DFT results

V5Pt in C2/m by hybrid DFT (HSE06) → formation energy -0.4 eV per atom
NiPtFe$_{4}$ in Cmmm by DFT (r2SCAN) (remark: doubtful: it includes the strain energy of another functional's geometry) → formation energy -0.1 eV per atom
Ag$_{4}$HfSc$_{3}$ in I4/mmm, I4/mmm ordered phase, 42% dissimilar pairs by TM (remark: doubtful: it includes the strain energy of another functional's geometry) → formation energy -0.1 eV per atom
Sn$_{2}$NbS$_{6}$ in R$\bar{3}$ by hybrid DFT (HSE06) (remark: doubtful: it includes the strain energy of another functional's geometry) → formation energy -0.6 eV per atom
Pt$_{2}$Zr in Immm by SOGGA → formation energy -1.0 eV per atom
Pt$_{2}$HfSe$_{6}$ in C2/m by r2SCAN+rVV10 → formation energy -0.8 eV per atom
Al$_{2}$InZnMg in I4mm by hybrid DFT (HSE06) (remark: doubtful: it includes the strain energy of another functional's geometry) → formation energy 0.0 eV per atom
Hf4MoSi3C8 in P3m1 by DFT-PBEsol → formation energy 0.0 eV per atom